First-principles data

crystal & space group & case & method & remark & result \\
\hline
Mn4AlGe & Pmc21 & zinc-for-aluminum substitution, 1 in 4 & r2SCAN & doubtful: the cells may differ in a second way, such as a distortion that only some of them made, so their differences needn't come from the stated change & density of states within about 0.4 eV of the Fermi level 0.585 states/eV per atom; spin polarisation near the Fermi level -38.03 %; net spin moment of the cell 54.14 μB; largest spin moment on one atom 3.636 μB \\
CaZn2Ga3 & P6/mmm & indium-for-zinc substitution, 1 in 12 & HSE06 & - & density of states within about 0.4 eV of the Fermi level 0.312 states/eV per atom \\
CsKIn2Pb2 & P4mm & calcium-for-potassium substitution, 1 in 4 & r2SCAN+SOC & doubtful & density of states within about 0.4 eV of the Fermi level 0.218 states/eV per atom \\
Ge4Si11C & Cm & neutral vacancy on the silicon sublattice (site 4 of 11), 32-atom cell & OFR2 & - & density of states within about 0.4 eV of the Fermi level 0.161 states/eV per atom \\
LaNiBi & P63/mmc & - & r2SCAN & - & density of states within about 0.4 eV of the Fermi level 0.480 states/eV per atom \\
La2CuAl3 & P63/mmc & neutral aluminum interstitial, 36-atom cell & SG4 & - & density of states within about 0.4 eV of the Fermi level 0.545 states/eV per atom \\
Sc4CoZnGa2 & R-3m & - & r2SCAN & - & density of states within about 0.4 eV of the Fermi level 0.449 states/eV per atom; spin polarisation near the Fermi level 1.25 %; largest spin moment on one atom 1.675 μB \\
CrHfCN & P4/mmm & - & PBEsol & - & density of states within about 0.4 eV of the Fermi level 0.405 states/eV per atom; largest spin moment on one atom 2.175 μB \\
Au4Ag3Al & P4/mmm & neutral antisite aluminum on the gold sublattice (12-fold site), 32-atom cell & r2SCAN+D3(BJ) & - & density of states within about 0.4 eV of the Fermi level 0.258 states/eV per atom \\
MnFe4PdNi4 & P4mm & cobalt-for-nickel substitution (site 3 of 4), 25% Co & PBEsol & - & density of states within about 0.4 eV of the Fermi level 1.010 states/eV per atom; spin polarisation near the Fermi level -32.03 %; net spin moment of the cell 17.77 μB; largest spin moment on one atom 3.249 μB \\
Cu3Au-type MnPt3 & - & lithium-for-manganese substitution, 1 in 8 & PBEsol & - & density of states within about 0.4 eV of the Fermi level 0.833 states/eV per atom; spin polarisation near the Fermi level 32.43 %; net spin moment of the cell 28.62 μB; largest spin moment on one atom 3.760 μB \\
D022 VAl3 & - & antimony-for-aluminum substitution (site 2 of 2), 1 in 27 & HISS & doubtful: the average over energy may be far from the value at the Fermi level itself, and can even change the other way & density of states within about 0.4 eV of the Fermi level 0.157 states/eV per atom \\